First-principles data

formula  space group  functional  remark  net magnetic moment [μB per atom]
Nb₃CsO₈  C2/m, No. 12  hybrid DFT (HSE06)  -  0.00
Sn₁₂RhGe₂SbO₃₂  Fmmm, No. 69  hybrid DFT (HSE06)  -  0.00
Ni6Mo2As2O17  R32  r2SCAN+U+rVV10  the magnetic order is undecided  0.15
TiMgK₂O₄  I-4, No. 82  hybrid DFT (HSE06)  -  0.00
MnNb₁₅C₁₆  Im-3m, No. 229  DFT-PBEsol  -  0.00
Be₉C₃N₂  Immm, No. 71  DFT (r2SCAN)  -  0.00
HfGeO₄ (hafnium germanate)  C2, No. 5  DFT (r2SCAN)  -  0.00
Fe₃Ta₂Si  P6₃/mmc, No. 194  DFT (r2SCAN)  -  0.00
MnSe₂O₇  P-3, No. 147  r2SCAN+U+rVV10  -  0.00
Cd₂SrAs₆O₁₈  R-3m, No. 166  r2SCAN+rVV10  -  0.00
Cs3ReO5  P3121  hybrid DFT (HSE06)  -  0.00
Pt₂ScY₂  R-3, No. 148  DFT (r2SCAN)  -  0.00
Co3WN4  I-42m  DFT (r2SCAN)  -  0.00
CdS (cadmium sulfide)  Cmmm, No. 65  DFT (r2SCAN)  -  0.00
CoGeTeO₆  P4₂nm, No. 102  r2SCAN+U  -  0.00
NaAgAl2O4  Pc  r2SCAN+rVV10  -  0.00
MoNbSb  P4/nmm, No. 129  DFT (r2SCAN)  -  0.00
Ta₅La₄BaTlRb₂O₂₁  C2/m, No. 12  DFT-PBEsol  -  0.00
Th₂Sc₃CsS₆  P-3m1, No. 164  DFT (r2SCAN)  -  0.00
Rb3Al11O18  P21/m  r2SCAN+rVV10  -  0.00
CsCaAs  P4/nmm  r2SCAN+rVV10  -  0.00
Ag₄Tl₅LiS₁₀  I-4, No. 82  r2SCAN+rVV10  -  0.00
Cd₅Mg₃O₈  R-3m, No. 166  DFT (r2SCAN)  -  0.00
NiSr₃As₂S₂  Cmcm, No. 63  DFT (r2SCAN)  -  0.00